Simulation summary

Crystal, Space group, Theory, Shear modulus G [GPa], Young's modulus [GPa], experiment
FeSi-type chromium monogermanide, -, DFT (PBEsol), 101, 253, -
Ag3Sb, P6_3/mmc, DFT (PBEsol), 21, 60, -
CaCs7Te5F23, P-1, r²SCAN+rVV10, 7, 18, -
ordered Hf0.25Ti0.75N, P6_3/mmc, r2SCAN meta-GGA, 191, 470, -
Al6Ir3Ni4Ta2, R3m, r2SCAN meta-GGA, 77, 204, -
Mg26LiSe26I, F-43m, DFT (PBEsol), 14, 39, -
CsLiMg4B10F40, P-1, r2SCAN meta-GGA, 6, 12, -
Pt4Si7, Pnma, r2SCAN meta-GGA, 63, 165, -
AlAgP2S6, C2, r2SCAN meta-GGA, 15, 38, -
Sr2Ta2O7 (strontium pyrotantalate), Cmc2_1, r²SCAN+rVV10, 74, 184, -
Sm3SbO7, Cmcm, r2SCAN meta-GGA, 89, 226, -
Y2O2Te (yttrium oxytelluride), I4/mmm, r²SCAN+D4, 44, 114, -
FeO4N, Pna2_1, r²SCAN+U+rVV10, 7, 20, -
Al2GaSb3, I-4m2, r2SCAN meta-GGA, 33, 83, -
TcZr3Y11NaO24, P1, r2SCAN meta-GGA, 56, 148, -
Ba2In2O5, Pbam, r2SCAN meta-GGA, 39, 103, -
Pd6Yb2Si, R-3m, DFT-LDA, 38, 104, -
rock-salt gallium nitride, Fm-3m, DFT-LDA, 166, 408, "GaN (P63mc): shear modulus = 118 GPa, Young's modulus = 295 GPa (nanoindentation)"
Al3Ir4CsSb, P4/nmm, r²SCAN+rVV10, 38, 93, -
ordered K0.5Li0.5Sn, I4_1/acd, DFT-LDA, 6, 15, -
Ba2Na2RbH5Br2, I4/mmm, r2SCAN meta-GGA, 16, 39, -
Ca8Ge11OsO32, C2/m, r2SCAN meta-GGA, 57, 152, -
TiO2 (titanium dioxide), Pm-3m, r2SCAN meta-GGA, 42, 114, "TiO2 (phase not stated): Young's modulus = 282 GPa (ceramic, 298 K, extrapolated to zero porosity); TiO2 (rutile, P42/mnm): shear modulus = 112.44 GPa (single crystal, 298 K, Hill average from single-crystal constants, ultrasonic pulse)"
In3SbTe2 (IST), P-3m1, r²SCAN+rVV10, 27, 69, -